Computed values

DFT (r2SCAN) run on orthorhombic lanthanum yttriate finished: longest center-to-vertex distance in the Y coordination polyhedron = 2.293 Å
DFT (r2SCAN) run on orthorhombic ordered YSc0.5In0.5N2 [#65] finished: longest center-to-vertex distance in the Y coordination polyhedron = 2.381 Å
hybrid DFT (HSE06) run on orthorhombic MoO3Y [#62], -1.2% uniaxial strain along [001] (remark: not the ground state) finished: longest center-to-vertex distance in the Y coordination polyhedron = 2.827 Å, mean ε_trans = 0.387 %
DFT (r2SCAN) run on YGe3 [Cmcm], -1% uniaxial strain along [010] finished: longest center-to-vertex distance in the Y coordination polyhedron = 3.243 Å, mean ε_trans = 0.235 %
DFT (r2SCAN) run on monoclinic B4LuY3 [#8], -0.8% biaxial strain in the (001) plane finished: longest center-to-vertex distance in the Y coordination polyhedron = 2.712 Å, lattice strain Δd/d0 of the (001) planes = 0.468 %
hybrid DFT (HSE06) run on monoclinic Y2O3 [C2/m], +1.5% uniaxial strain along [100] finished: longest center-to-vertex distance in the Y coordination polyhedron = 2.754 Å, mean ε_trans = -0.414 %